DFT results

formula; symmetry; system; theory; remark; result
Cd2HgSSe2; Cmc21, no. 36; -; Stillinger-Weber (force field); -; volume 27 A^3/atom
TiPd5Si; P4/mmm, no. 123; Pd_Si^{0} defect, supercell size: 28 atoms; v2-sregTM; -; density of electronic states g(E) within roughly 0.4 eV on either side of the Fermi level 0.341 states/eV per atom
Hf2Ir; I4/mmm, no. 139; (001)-oriented surface, film thickness 10.4 Å; PBEsol; -; density of electronic states g(E) within roughly 0.2 eV on either side of the Fermi level 0.841 states/eV per atom
Zr2W2C3; R-3m, no. 166; -; PBEsol; -; lowest q = 0 optical phonon frequency ν_opt (minus sign if imaginary) 80.03 cm⁻¹
InAl5As5Sb; Cm; -; r2SCAN; -; "lattice constant a 15.30 Å; lattice parameter b 4.112 Å; cell parameter along the c axis 9.825 Å"
Pt5InBi; P4/mmm, no. 123; Pt_Bi^{0} defect, 28-atom simulation cell, with respect to the elemental phases; LDA; doubtful: it includes the strain energy of another functional's geometry; formation enthalpy 1.4 eV
Si4CSn2Ge; P-4m2; -; PET-MAD-S 1.6 (machine-learned potential); -; energy relative to the composition-weighted average of Si4CGe3 and Si4CSn3 in their P-4m2 forms 27.42 meV/atom
GeP; R3m, no. 160; sheet, number of layers: 1; r2SCAN+D3(BJ); -; VBM depth below vacuum 6.0 eV
ZrPd14Bi; P4/mmm; neutral Pd vacancy (site 5 of 5), 32-atom cell, from the pure elements; r2SCAN+SOC; doubtful: it includes the strain energy of another functional's geometry; formation enthalpy 1.2 eV
InAlSb2; P-4m2, no. 115; Vac_Sb^{0} defect (next to 4 Al), 32-atom simulation cell, with respect to the elemental phases; r2SCAN; -; formation enthalpy 4.0 eV
Cu2Ni3Pd2; Cm, no. 8; -; BEEF-vdW; -; "density of electronic states g(E) within roughly 0.4 eV on either side of the Fermi level 1.215 states/eV per atom; degree of spin polarisation around EF -51.50 %; maximum site-projected spin moment 0.643 μB"
FeCo4Ni2; R3m, no. 160; -; MACE-MPA-0 (machine-learned potential); -; "elastic tensor component C44 61.67 GPa; Poisson's ratio νH in the Hill approximation 0.315; polycrystalline longitudinal sound velocity 5.651 km/s; polycrystalline shear wave velocity 2.939 km/s; θD^el 438.6 K"